{"formula": "Sc4MnGa3", "sg": "No. 140", "xc": "GGA-PBE", "max. atomic spin moment ms [μB]": 3.230}
{"formula": "Cu2CrP2O8", "sg": "No. 2", "xc": "PBE+U", "max. atomic spin moment ms [μB]": 3.720}
{"formula": "MnSnTa2O8", "sg": "No. 12", "xc": "GGA-PBE", "max. atomic spin moment ms [μB]": 4.826}
{"formula": "EuTiO3", "sg": "No. 221", "case": "uniaxial strain ∥ [110]: +2%, transverse dimensions constant", "xc": "GGA-PBE", "max. atomic spin moment ms [μB]": 6.499, "energy relative to the unstrained structure [meV/atom]": 4.058, "uniaxial stress σ (positive in tension) [GPa]": 5.735}
{"formula": "Fe3Ni3B2", "sg": "No. 4", "xc": "GGA-PBE", "max. atomic spin moment ms [μB]": 2.290}
{"formula": "CoTiO2Br2", "case": "sheet, -2% uniaxial strain in its plane, at right angles to a shortest lattice vector", "xc": "GGA-PBEsol", "max. atomic spin moment ms [μB]": 2.401, "energy relative to the unstrained structure [meV/atom]": 3.167, "uniaxial membrane stress (negative in compression) [N/m]": -2.480}
{"formula": "K2MnPI", "sg": "No. 46", "case": "spins antiparallel between neighbouring (110) planes", "xc": "GGA-PBE", "max. atomic spin moment ms [μB]": 3.715, "energy difference ΔE with respect to the ferromagnetically initialised state [meV per Mn atom]": -177.7}
{"formula": "rhombohedral BiFeO3", "sg": "No. 161", "case": "(0001)-plane biaxial strain: -1.5%", "xc": "PBE+U", "max. atomic spin moment ms [μB]": 4.053, "expt.": "unstrained BiFeO3 (R3c): ordered moment = 3.75 μB (for Fe)"}